With r2SCAN+rVV10, we obtain for the band of the bend of OH bonded to three La (mixed with the bend of OH bonded to two La; the 4th highest in wavenumber of 6 such; 5 modes per cell) on hydroxyl-covered (0001) facet of hexagonal-phase La₂O₃ (10.0 OH/nm²) (1.2 nm² supercell) (remark: not checked against measurements; one of several forms of this termination) a per-cell infrared absorption intensity for light polarized normal to the surface of 54 km/mol.
Calculations on the reaction H* + H* → H2(g) (recombinative desorption) at the two atoms of the upper terrace's last dimer (Si-H and Si-H) on otherwise uncovered (2×1) Si(001) with SB steps in the rebonded configuration (surface cell area 4.73 nm²) with HSE06-D3(BJ)//r2SCAN+rVV10 (remark: not checked against measurements; other bonds change too; the steps were kept buckled, though a level form with spins is lower in some methods) yield a ΔE_rxn (separated products) of 2.00 eV and an energy of desorption of the gaseous product of 0.08 eV.
With HSE06 on r2SCAN geometries, we obtain for MgO (Fm-3m) (in tension along [100], other stresses relaxed) (remark: past the first instability in r2SCAN; on a coarse k-mesh that may miss the band edges) an Eg at σ_max(r2SCAN) of 5.25 eV.
Calculations on tin at the hafnium position in monoclinic hafnium oxide (isotropic average, with 1e20 neutral defects per cm³) with HSE06 (partly with r2SCAN force constants) + T-matrix and Boltzmann transport (remark: the same calculation in r2SCAN missed its lab check; the host's anharmonic force constants fit less well than usual) yield a κ_lat(200 K) of 19.2 W/mK, a κ_lat(400 K) of 9.07 W/mK and a κ_lat(600 K) of 6.15 W/mK.